Simulation summary

Formula & Symmetry & System & Functional & Remark & ⁸⁹Y HFC principal value (smallest in magnitude) [MHz] & Intermediate-magnitude principal value of the ⁸⁹Y hyperfine tensor [MHz] & Yttrium-89 principal hyperfine coupling of greatest magnitude [MHz] \\
\hline
ordered Hf$_{0.5}$Zr$_{0.5}$O$_{2}$ & Pc, No. 7 & vacant O site next to an Y-for-Zr substitution (VO–YZr), polar orthorhombic phase, Hf and Zr in alternate (001) planes, charge +2, spin 1/2, on the O site with 1 Hf and 2 Zr at a mean 2.11 Å, about C1 symmetry, nucleus: Y with 7 O at 2.18 to 2.79 Å, part of the defect, 2.35 Å from the atom with the most spin & HSE & the isotropic part lacks core polarization & -0.46 & 1.50 & 1.52 \\
cubic Y2O3 & Ia-3 & N on O's site next to N on O's site, charge +3, spin 1/2, about C1 symmetry, nucleus: Y with 5 O at 2.13 to 2.29 Å and 1 N at 2.58 Å, 2.58 Å from the atom with the most spin & HSE & the isotropic part lacks core polarization & -7.72 & -7.78 & -12.4 \\